Computed values

Within MACE-MPA-0 (machine-learned potential), Rh-site Au (11-fold site) in Rh₅NbSi [P4/mmm, tetragonal] (1/20 substitution) is found to have a substitution energy of 0.80 eV.
N-site As in InTi₃N [Cmmm, orthorhombic] (1/6 substitution) was studied in PET-OMat-S (machine-learned potential), where its substitution energy equals 3.98 eV.
As substituting for Se (10-fold site) in Sr2Bi2O2Se3 [C2/m] (1 in 9) was studied in PBEsol+D3 (remark: doubtful: it includes the strain energy of another functional's geometry), where its substitution energy equals 1.95 eV.
Within LDA, Al-site Si in AlAg₇ [Fm3̄m, cubic] (1/4 substitution) (remark: doubtful: it includes the strain energy of another functional's geometry) is found to have a substitution energy of 0.93 eV.
F-site Cl (site 3 of 3) in AgMg₂F₅ [Cmcm, orthorhombic] (1/30 substitution) was studied in HSE06, where its substitution energy equals 2.53 eV.
Within HSE06, Sb substituting for S (site 3 of 7) in Cd4HgZn2S7 [Cm] (1 in 21) (remark: doubtful: it includes the strain energy of another functional's geometry) is found to have a substitution energy of 2.81 eV.
Ge-site Sb (site 6 of 7) in Ge₇S₂Se₂Te₃ [Cm, monoclinic] (1/28 substitution) was studied in r2SCAN+SOC (remark: doubtful: it includes the strain energy of another functional's geometry), where its substitution energy equals 0.79 eV.
Within r2SCAN+SOC, Al-site Cd (next to 6 Al, 6 Cu and 2 Ni) in Al₅Cu₂NiIr₂ [Amm2, orthorhombic] (1/20 substitution) (remark: doubtful: it includes the strain energy of another functional's geometry) is found to have a substitution energy of 0.85 eV.
Within PBEsol, Sr-site Y (14-fold site) in Ga₅InSr₃Ba₂ [P6̄m2, hexagonal] (1/12 substitution) is found to have a substitution energy of -0.01 eV.
Cu-site Mn in HfInCuSe₄ [Imma, orthorhombic] (1/4 substitution) was studied in PET-OMat-S+D3(BJ) (machine-learned potential), where its substitution energy equals -0.31 eV.
Within WC, Ti-site Hf in TiCu₂Ag₂S₄ [I4̄2m, tetragonal] (1/4 substitution) (remark: doubtful: it includes the strain energy of another functional's geometry) is found to have a substitution energy of 0.12 eV.
Sn-site Al (site 2 of 2) in Sn₃Si₅ [P4̄m2, tetragonal] (1/12 substitution) was studied in PBEsol, where its substitution energy equals 0.17 eV.
Ta-site Hf in CoTaSi [F4̄3m, cubic] (1/8 substitution) was studied in TM, where its substitution energy equals 0.28 eV.
Within vdW-DF2, Mn-site vanadium in PtMnSe₄ [C2/m, monoclinic] (1/6 substitution) (remark: not the ground state) is found to have a substitution energy of -0.22 eV.
Within WC, As-site S in HfCu₂As₂ [P3̄m1, trigonal] (1/18 substitution) (remark: doubtful: it includes the strain energy of another functional's geometry) is found to have a substitution energy of -0.22 eV.
Within r2SCAN+D3(BJ)-ATM, P substituting for O (3-fold site) in AgAlO2 [Pna21] (1 in 16) is found to have a substitution energy of 5.07 eV.
Within MACE-MPA-0 (machine-learned potential), Si-site Cu in Fe₅Si₃ [P6₃/mcm, hexagonal] (1/12 substitution) is found to have a substitution energy of 2.07 eV.
B-site C in Mn₂YB₂ [I4/mmm, tetragonal] (1/10 substitution) was studied in MACE-MPA-0 (machine-learned potential), where its substitution energy equals -0.12 eV.
Ge-site Si in AlCo₂Ge [P4/mmm, tetragonal] (1/8 substitution) was studied in PET-OMat-S (machine-learned potential), where its substitution energy equals -0.81 eV.
Within PBEsol, Pb-site Bi in PbTe₃ [P4/nmm, tetragonal] (1/8 substitution) is found to have a substitution energy of 0.23 eV.
Within PBEsol, Ti-site vanadium (next to 8 Rh and 4 Ti) in Rh₂IrTi₃ [P4/mmm, tetragonal] (1/12 substitution) is found to have a substitution energy of 1.05 eV.
Within PET-OMat-S (machine-learned potential), Ti-site Ag in r-Al₂Ti (1/8 substitution) is found to have a substitution energy of 1.58 eV.
Within r2SCAN+D3(BJ), Ca-site Sc in CuLaCaSSe₂ [Cmcm, orthorhombic] (1/6 substitution) is found to have a substitution energy of 1.70 eV.
Sn-site Ge in Sn₂ScBa₃O₉ [P3̄m1, trigonal] (1/6 substitution) was studied in SevenNet-0 (machine-learned potential), where its substitution energy equals 0.34 eV.